Simulation summary

La3Mg, (111) film, about 9 Å thick, with Ti for the outermost La by PBEsol → magnetization M 0.70 μB per atom
Ta2SSe3 (space group P3m1), Br substituting for Se (site 3 of 3), 1 in 12 by r2SCAN → electronic density of states near the Fermi level (within about 0.4 eV) 0.508 states/eV per atom
Pd6Ge2Si (space group P-62m) by MACE-MPA-0 (machine-learned potential) → bulk modulus B 160 GPa
Nb2HfO6 (niobium hafnium oxide) (space group P42/mnm) by PBEsol → calculated band gap Eg 0.00 eV